## Na6S2HCl (C2)
PBEsol results
volume: 25.4 Å³ per atom

## Sr2InPS6 (Pmm2)
PBE results
density of states within about 0.2 eV of the Fermi level: 0.020 states/eV per atom

## Zr2TiCr12Fe (P-6m2)
PBE results
formation energy: 0.42 eV per atom

## α-PbO2-type germanium oxide
SCAN results
remark: doubtful: it includes the strain energy of another functional's geometry
energy relative to the P3221 structure: -59.04 meV/atom

## MgCu2GeTe4 (I-4, No. 82)
PET-OMat-S (machine-learned potential) results
volume: 29.2 Å³ per atom

## NaNi2O3 (C2/m)
PBE+U results
net magnetic moment: 0.50 μB per atom

## Sn3PtS7Se (R3m), +1% uniaxial strain along [0001]
r2SCAN results
remark: doubtful
mean electronic relative permittivity: 7.303
long-wavelength refractive index (mean over directions): 2.702

## Ag2NiSn (P4/nmm, No. 129), biaxially strained by +3% in the (110) plane
PBEsol results
volume: 16.6 Å³ per atom

## GeSe, sheet, +1.6% biaxial strain in its plane
PBE results
calculated smallest direct gap: 1.046 eV

## ordered NiGe0.5Si0.5 (Pmc2_1, No. 26), biaxially strained by +3% in the (001) plane
r2SCAN results
density of states at the Fermi level: 0.329 states/eV per atom
energy relative to the unstrained cell: 17.42 meV/atom
mean in-plane stress, positive in tension: 6.624 GPa

## ordered CdSe0.5Te0.5 (R-3m, No. 166), uniaxial strain ∥ [0001]: +2.4%
PET-OMAD-S (machine-learned potential) results
volume: 24.8 Å³ per atom

## MoSi2-type Au2Al
PBEsol results
volume: 16.1 Å³ per atom

## Nb4N (Pm-3m, No. 221)
revTPSS results
calculated band gap: 0.00 eV

## ordered W0.5Mo0.5SeTe (P3m1, No. 156), uniaxial strain ∥ [11-20]: -0.75%
rev-vdW-DF2 results
volume: 22.8 Å³ per atom

## Zr3Si3N8 (P-6, No. 174)
PET-OMAD-S+D3(BJ) (machine-learned potential) results
elastic constant C44: 13.12 GPa
Poisson's ratio (Hill average): 0.386

## ordered In0.5Ga0.5Se (P6_3mc, No. 186), biaxially strained by -0.5% in the (0001) plane
HSE06@PBE results
calculated band gap: 1.20 eV